Simulation summary

We ran LDA (VWN) on CuGeSb$_2$S$_5$ (space group P3m1) and found that its average DOS within approximately ±0.2 eV of the Fermi level is 0.460 states/eV per atom.